First-principles data

crystal  space group  system  functional  remark  result  lab value
Si3N4 (trisilicon tetranitride)  Pnma  -  r2SCAN meta-GGA  -  shear modulus 174 GPa; Young's modulus 432 GPa  Si3N4 (hexagonal): Young's modulus 310 GPa; Si3N4 (β, P63/m): shear modulus 122 GPa
BiRh3S6  C2/m  -  r2SCAN+rVV10  -  formation energy -0.57 eV per atom  -
Mn2SiSe4  Pnma  -  r2SCAN+rVV10  -  density 4.78 g/cm³; cohesive energy 3.97 eV/atom  density 4.66 g/cm³ (orthorhombic, X-ray density)
Cu2V6O15  C2/m  (201) surface  r2SCAN meta-GGA  -  surface energy 0.40 J/m²  -
K3LiMgMn2Zn7InP9  Cm  -  r2SCAN meta-GGA  -  volume 20.8 Å³ per atom  -
Mo3B2  P4/mbm  -  r2SCAN meta-GGA  -  bulk modulus 315 GPa  -
Zn3Fe4S9  P1  -  r2SCAN meta-GGA  -  net magnetic moment 0.00 μB per atom  -
NiTiSiO5  Pnnm  -  r2SCAN+U  -  formation energy -2.69 eV per atom  -
Zr2Te3F2  P-1  -  r2SCAN+rVV10  -  formation energy -2.10 eV per atom  -
V6BiP  F4132  -  r2SCAN meta-GGA  -  volume 13.9 Å³ per atom  -
Li4FeNbSi2O9(O2)  Pm  -  r2SCAN meta-GGA  -  largest atomic moment 3.77 μB; magnetisation 0.00 T; lead of parallel spins over the best other order -67.9 meV per magnetic atom  -
Li5AsO  Pnma  -  the RPA on the volume (on r2SCAN's orbitals)  -  volume by the RPA 12.17 Å³ per atom  -
SmMn2Ge2  P21/m  -  r2SCAN meta-GGA  -  volume 19.0 Å³ per atom  -
CsTe3I  P2/c  -  r2SCAN meta-GGA  -  volume 48.1 Å³ per atom  -
SrCaMoO5  P212121  -  r2SCAN meta-GGA  -  volume 14.2 Å³ per atom  -
Rb2Au3In(100) surface  Pmma  -  r2SCAN meta-GGA  -  work function 3.07 eV  -
Mo3Mn(001) surface  P4/nmm  -  r2SCAN meta-GGA  -  surface energy 1.64 J/m²  -
BaYGe2  P4/mmm  -  r2SCAN meta-GGA  -  volume 29.1 Å³ per atom  -
β-NaFeO2-type magnesium tin nitride(100) surface  -  -  r2SCAN meta-GGA  -  surface energy 1.78 J/m²  -
HfMn2B4(001) surface  Immm  -  r2SCAN meta-GGA  -  work function 3.76 eV  -
GaTi3O6  Pmma  -  r2SCAN+U  -  formation energy -2.93 eV per atom  -
Li2Hf2IrPtAlSn(0001) surface  R3m  -  r2SCAN meta-GGA  may be polar  surface energy 1.64 J/m²  -
HfTiSe3  C2/m  -  r2SCAN+rVV10  -  density 6.96 g/cm³; cohesive energy 5.35 eV/atom; states at Fermi level 0.252 per eV per atom  -
Fe4C  Cmmm  -  r2SCAN meta-GGA  -  net magnetic moment 1.97 μB per atom  -
Sn3Bi2  R-3m  -  r2SCAN+rVV10  -  formation energy 0.05 eV per atom  -
BaSrYBiO6  P42/n  -  r2SCAN meta-GGA  -  formation energy -2.66 eV per atom  -
MnNbN  P4/nmm  double counting: following, bands: pbesol, kelvin: 600  PBEsol+DMFT at 600 K, paramagnetic  -  paramagnet's gap by DMFT 0.0 eV; mass enhancement by DMFT 3.86; electronic heat capacity coefficient γ by DMFT, per formula unit 44.4 mJ/(mol K²); lasting local moment by DMFT 1.73 μB; instantaneous local moment by DMFT 2.57 μB  -
Ni7Fe2Si3O16  R3m  -  r2SCAN meta-GGA  -  density 5.37 g/cm³; energy above competing phases 13 meV/atom; cohesive energy 5.47 eV/atom  -
Cd2PCl  P-4m2  -  r2SCAN+rVV10  -  volume 26.8 Å³ per atom  -
Sr2NiPd3  R-3m  -  r2SCAN meta-GGA  -  volume 19.3 Å³ per atom  -
Zr3PbC2 MAX phase  -  nonmagnetic calculation  r2SCAN meta-GGA  -  theoretical band gap 0.00 eV  -
Co2PdBi  Pmc21  -  r2SCAN+rVV10  the magnetic order is undecided  largest atomic moment 1.98 μB; magnetisation 0.65 T; size of the spin polarisation at Fermi level 42 %; lead of parallel spins over the best other order 0.0 meV per magnetic atom  -